Computed values

## amorphous InGaZnO4 cooled from the melt at 270 K/ps, Zn atom (bonded to 4 O; 2.27 Å from the defect) at an O vacancy (charge +2; the missing O was bonded to 1 In and 2 Zn; nearest metals Zn at 1.9 Å, Zn at 2.3 Å, In at 2.4 Å, Zn at 3.3 Å and In at 3.3 Å)
LAK on r2SCAN geometries results
remark: such values missed their lab check; a learned potential made the glass
quadrupole coupling C_Q of ⁶⁷Zn: -41.1 MHz

## Ca and Si co-doped wurtzite Al0.67Sc0.33N (8.33% and 8.33% of cation sites, respectively), cell and ions relaxed to zero stress, single Al24Sc16Si4Ca4N48 SQS cell
r2SCAN+rVV10 results
remark: this method missed its lab check
electromechanical coupling kt²: 20.4 %